crystal	symmetry	system	functional	remark	result
Ge/Ce co-substituted Hf0.5Zr0.5O2 (monoclinic, P21/c) with cation fractions of 3.12% and 3.12%, respectively	-	fully relaxed Hf15Zr15GeCeO64 supercell, one special quasi-random structure	HSE06 on r2SCAN+rVV10 geometries	not checked against measurements	computed band gap (counting any defect levels) 4.10 eV
amorphous oxide with a metal composition of In:Ga:Zn = 1:1:4	-	Ga atom (bonded to 4 O; 3.16 Å from the defect) at an O vacancy holding one H (charge +1; as H on metal; the missing O was bonded to 1 In, 1 Ga and 2 Zn; nearest metals Ga at 1.8 Å, Zn at 2.0 Å, In at 2.5 Å, Zn at 2.6 Å and Ga at 3.2 Å)	r2SCAN meta-GGA	such values missed their lab check; a learned potential made the glass	quadrupole coupling C_Q of ⁷¹Ga -9.0 MHz; field-gradient asymmetry η 0.58
otherwise H-covered Ge(110)	-	reaction CH3* + H* → CH4(g) (recombinative desorption) at two top atoms that face each other across a trough (Ge-CH3 and Ge-H), 1.36 nm² cell	r2SCAN+rVV10	not checked against measurements; a state with two lone dangling bonds may have a lower, spin-polarized form	reaction energy (to the separated products) 1.25 eV; reaction energy (to the adsorbed products, before desorption) 1.15 eV; desorption energy of the gaseous product 0.10 eV
the aqueous cleavage of the Si-Ge bond of SiH2(GeH3)-GeH3 (a cluster model of SiGe) by HF	-	1 further explicit water, etchant at 1 mol/L, associative path	ωB97M-V/SMD//B3LYP-D4	this method missed its lab check; ωB97M-V's barriers for Ge and SiGe are far above those from measured etch rates	gas-phase electronic part of the Gibbs energy barrier at 25 °C 186.3 kJ/mol; continuum solvation part of the Gibbs energy barrier at 25 °C -95.7 kJ/mol; zero-point part of the Gibbs energy barrier at 25 °C 4.1 kJ/mol; thermal enthalpy part of the Gibbs energy barrier at 25 °C 2.2 kJ/mol; entropic (-TΔS) part of the Gibbs energy barrier at 25 °C 37.1 kJ/mol
Ru(dmpd)2* → Ru(CH3C(CH)CHC(CH2)CH3)(dmpd)* + H* on Ru(10-15) with 5.9 NH nm⁻² preadsorbed	-	1.69 nm² cell, dmpd: 2,4-dimethylpentadienyl	RPBE//rev-vdW-DF2	the layer rearranges into a higher form than its reference, and a lower one may exist; the search may have missed a lower arrangement of the layer; the reactant is unbound in this method, so this means little	activation barrier from the adsorbed reactant 0.38 eV
single O vacancy near where Al2O3 meets the In-terminated (001) face of InP	-	0.1 Å into the amorphous Al2O3 from interface 1, the upper cation-terminated (001) face of InP against Al2O3, at a site bonded to 1 Al + 2 In	HSE06 hybrid DFT	one site in one model	net spin moment (charge state 0) 0.00 μB; shortest distance across the vacancy, Al-In (charge state 0) 2.78 Å
formation of Sc(OH)2(NH2)(H2O) and ScF(OH)2(H2O) from H2O and Sc(OH)2(NHScF(OH)(H2O))(H2O) in aqueous solution	-	non-ionized species at 1 mol·L⁻¹ in pure water, solvent not modeled explicitly	ωB97M-V/C-PCM//B3LYP-D4	checked against only a few measurements	Gibbs energy of reaction at 25 °C -46.1 kJ/mol
amorphous oxide with a metal composition of In:Ga:Zn = 10:1:1	-	O atom (neighbours In at 2.13 Å (which has 4 O), In at 2.21 Å (5 O), In at 2.38 Å (6 O), In at 2.40 Å (5 O); 2.5 Å from the defect) at an O vacancy (charge +2; the missing O was bonded to 4 In; nearest metals In at 2.3 Å, In at 2.5 Å, In at 2.5 Å, In at 3.1 Å and In at 3.6 Å)	r2SCAN meta-GGA	not checked against measurements; a learned potential made the glass; without the cell's charged background, about 0.2 eV higher per unit of positive charge; with the core hole its sign may differ	initial-state O 1s binding-energy shift (relative to its element's mean in the defect-free film) 0.71 eV; initial-state O 1s binding-energy shift (relative to the same atom without the defect) 0.68 eV
one V atom on free-standing monolayer GaS with one S vacancy in the upper face	-	at the transition state for passing through	r2SCAN+rVV10	-	deformation energy of the sheet 2.78 eV
ordered In0.25Al0.75P	No. 215	Ag_i, atomically ordered alloy	r2SCAN meta-GGA	-	Bader charge of the Ag atom (defect charge +1) 0.07 e
Al substituting for Si at the coincidence interface of tetragonal WSi2(110) with N-terminated TiN(111)	-	ground-state solute site, one solute per 0.71 nm² of interface, lattice-matched at 4:9 surface cells with a 0.2° twist, TiN strained by 1.2% and 0.4%	r2SCAN meta-GGA	an idealized interface, with no sites tried inside the TiN	shortest Al-N distance from the solute 1.93 Å; shortest Al-W distance from the solute 2.52 Å; Bader charge of the Al solute 2.28 e; Hirshfeld magnetic moment of the Al solute 0.00 μB; Voronoi volume of the Al solute 12.9 Å³
AlH(CH3)2* → Al(CH3)2* + H* on the Al-terminated RuAl(100) surface with 11.2 CO/nm² preadsorbed	-	slab area 1.07 × 10⁻¹⁴ cm² per cell	harmonic transition-state theory on r2SCAN+rVV10//rev-vdW-DF2	the same calculation in rev-vdW-DF2 missed its lab check on clean surfaces' barriers; the layer rearranges into a higher form than its reference, and a lower one may exist; an adsorbed state may be short-lived; the surface itself rearranges	log10 of the backward rate constant in s⁻¹ (300 °C, per site at unit coverages) 4.3
aqueous [Ce(C2O4)2(OH)(H2O)4]²⁻	-	capped square antiprismatic, doublet, ligand bound by 4 carboxyl O; ligand, in any protonation state: oxalate	ωB97M-V/SMD//B3LYP-D4 with 12 explicit outer waters	-	total intrinsic atomic orbital charge on the outer waters -0.39 e
zirconium substituted on the hafnium site at the 180° domain wall on (010) in ferroelectric Pca2_1 HfO2	-	tetragonal pattern kept, polar layers in register, -2% biaxial strain across the polar axis, charge 0, defect at (0, 0, 0) of the non-polar parent cell, one defect per 52 Å² of wall	LDA on r2SCAN+rVV10 geometries	not checked against measurements	binding energy to the wall (positive if they attract) 0.041 eV; size of its energy difference between the two domains 0.000 eV
hydroxylated (-111) surface of monoclinic HfO2 with 2.3 terminal and 2.3 bridging OH groups per nm²	-	Hf atom (bonded to 4 O, and to 2 O of the surface) of intact adsorbed Hf(OiPr)4, adsorption density 0.57 nm⁻²	r2SCAN ΔSCF on r2SCAN+rVV10 geometries	its lab check passed, but had no case like this; its calibration, in a metal, may not carry over; less sure for a transition metal in a compound	core-level Hf 4f7/2 binding energy (from the vacuum level of the adsorbate-free surface, calibrated to one measured line) 21.10 eV
MoP (molybdenum phosphide)	No. 187	vacancy-mediated Zr diffusion, Mo sublattice, paired with V_Mo, rich limits at the elemental references or the onset of spontaneous vacancy formation, other compounds not considered	RPBE on r2SCAN geometries	the same calculation in r2SCAN missed its lab check; a structure wasn't relaxed in its final electronic state; diffusion in real samples may be far faster	activation energy of diffusion with equilibrium vacancies (Mo-rich) 5.88 eV; activation energy of diffusion with equilibrium vacancies (P-rich) 4.63 eV
HfN (hafnium nitride)	No. 225	Ca_Hf, chemical potentials bounded by the elemental phases or spontaneous vacancy formation, competing compounds not considered	optB86b-vdW on r2SCAN geometries	not checked against measurements	solution energy (Hf-rich, Ca from bulk Ca) 0.06 eV; solution energy (N-rich, Ca from bulk Ca) -1.60 eV
SiH2I adsorbed on Ni-terminated δ-Ni2Si(100) (axes b < a < c) precovered with 2.9 PF3 per nm²	-	1.05 nm² cell	r2SCAN+rVV10//rev-vdW-DF2	the same calculation in rev-vdW-DF2 missed its lab check on clean surfaces; the layer rearranges into a higher form than its reference, and a lower one may exist; a pose with a barely broken bond is lower; an adsorbed state may be short-lived	change in adsorption energy from the clean surface (positive if weaker) 0.59 eV
vanadium adatom on iron (100)	-	-	RPBE	functionals disagree on its spin	distance to the nearest Fe atom (at the easiest hop's saddle) 2.11 Å; height above the clean surface's outermost atom (at the easiest hop's saddle) 1.02 Å; Bader charge (at the easiest hop's saddle) 0.51 e; magnitude of its Hirshfeld spin moment (at the easiest hop's saddle) 1.96 μB
surface reaction MoOCl3_ads → MoCl3_ads + O_ads on Mo(110) with 10.7 × 10¹⁴ cm⁻² of preadsorbed O	-	slab area 1.12 × 10⁻¹⁴ cm² per cell	optB88-vdW//rev-vdW-DF2	the same calculation in rev-vdW-DF2 missed its lab check on clean surfaces' barriers; the layer has a lower arrangement that the search missed; the barrier may be far too high, as the path may not begin at the reactant's lowest pose; the layer rearranges into a higher form than its reference, and a lower one may exist; only an estimate, as no saddle converged	energy of the transition state relative to the gas-phase reactant -1.40 eV; energy of the transition state less that on the clean surface, both relative to the gas 3.35 eV
amorphous SiO2 surface with 4.1 OH groups per nm²	-	band of the bend of OH bonded to Si (mixed with the motion of the slab's own bonds; the lower in wavenumber of 2 such; one mode per cell) at the reacting site before the step O-H* + SiPh(OMe)3 → O-SiPh(OMe)2* + MeOH, computational cell 1.5 nm² in area	r2SCAN+rVV10	one small patch, and a learned potential made the glass; less sure, as it couples to atoms that were held	share of the named motion in the band 70 %
adsorption of W(CO)6 on fluorinated anatase TiO2(101) bearing 5.2 terminal and 5.2 bridging F per nm²	-	molecular adsorbate, areal density 0.86 nm⁻²	r2SCAN+rVV10	not checked against measurements; the gap nearly closes, so it's sensitive to the cell and method	adsorption energy (negative if bound) -0.52 eV
ZrB2 (zirconium diboride)	No. 191	Zn_i	PBEsol on r2SCAN geometries	not checked against measurements; may not be converged with the cell's size; it pushes an atom of B off its site	solution energy (against bulk Zn) 7.60 eV
HfSiO4	I41/amd	Ag on Hf's site	HSE06 hybrid DFT	-	highest stable charge 1 e; lowest stable charge -3 e
amorphous Ga-Zn oxide (Ga:Zn = 5:1)	-	Ga atom (bonded to 6 O; 3.55 Å from the defect) at interstitial H (charge +1; as a hydroxyl; nearest metals Ga at 2.5 Å, Ga at 2.6 Å, Ga at 3.1 Å, Ga at 3.4 Å and Ga at 3.5 Å)	HSE06 on r2SCAN geometries	such values missed their lab check; a learned potential made the glass; the sign means little, as η is near 1	quadrupole coupling C_Q of ⁷¹Ga 6.8 MHz
gaseous MgH(NiPr2)	-	name: (diisopropylamido)hydridomagnesium	ωB97M-V//ωB97X-D3(BJ)	not checked against measurements; the ion is at best metastable	adiabatic electron affinity -0.09 eV; anion vertical detachment energy 0.70 eV
solid Ho(bipy)(hfac)3	-	crystalline molecular solid, P21/c, 8 formula units per primitive unit cell, crystallographic disorder removed in the model	rev-vdW-DF2	-	mean Ho-O bond length 2.328 Å; mean Ho-N bond length 2.490 Å; shortest intermolecular F-H contact 2.30 Å; shortest intermolecular F-F contact 2.66 Å; shortest intermolecular F-C contact 2.98 Å; shortest intermolecular Ho-C contact 4.32 Å
the gas-phase abstraction Rh(MeCp)(chd) + CH3 → Rh(cyclo[C(CH2)CHCHCHCH])(chd) + CH4	-	chd: 1,3-cyclohexadiene	PW6B95-D3(BJ)//ωB97X-D3(BJ)	the same calculation in ωB97M-V missed its lab check on activation energies	activation enthalpy at 298 K (from separated reactants, doublet path) 30.9 kJ/mol
clean (11-20) surface of GaN	-	reaction AsH3(g) → AsH2* + H* (dissociative adsorption; AsH2 goes to the Ga atom and H to the N atom) at two bonded surface atoms (bare Ga and bare N), simulation box cross-sectional area: 1.14 nm2	transition-state theory on HSE06-D3(BJ)//r2SCAN+rVV10	r2SCAN+rVV10 missed its lab check on barriers; a higher saddle may lie on the way	log10 of the rate of crossing the barrier in s⁻¹ (from the gas at 1 Torr, per free site, 700 °C) 2.0; log10 of the rate of crossing the barrier in s⁻¹ (from the gas at 1 Torr, per free site, 900 °C) 2.3; log10 of the rate of crossing the barrier in s⁻¹ (from the gas at 1 Torr, per free site, 1100 °C) 2.5; log10 of the rate constant of crossing the barrier in s⁻¹ (from the adsorbed state, 700 °C) 7.5; log10 of the rate constant of crossing the barrier in s⁻¹ (from the adsorbed state, 900 °C) 8.5; log10 of the rate constant of crossing the barrier in s⁻¹ (from the adsorbed state, 1100 °C) 9.2
reaction of VOCl3 with SiH2Cl2 to form VO(SiHCl2)Cl2 and HCl in the gas phase	-	-	r2SCAN-D4//ωB97X-D3(BJ)	not checked against measurements; a species has a lower, rearranged form	reaction enthalpy at 298 K 124.7 kJ/mol
Ru(EtCp)2 adsorbed on bare In0.5Ga0.5As(110)	-	molecular adsorbate, areal density 0.51 nm⁻²	r2SCAN+rVV10	the alloy is an ordered stand-in	shortest bond from adsorbate C to surface In 2.70 Å; largest change in C-C bond length on adsorption 0.021 Å; largest change in Ru-C bond length on adsorption -0.017 Å
beta-gallium oxide	-	H_i-C_O associate, oxygen site having 3 gallium neighbours, mean distance 1.91 Å, excess of spin-up over spin-down worth 1 μB at charge +2 and 0 μB at charge +1, charge +1 relaxed to a metastable form	DD-r2SCAN	it has rearranged away from the named sites; one charge is never the lowest (negative U)	transition level above valence band (+2/+1) 2.77 eV; transition level below conduction band (+2/+1) 2.77 eV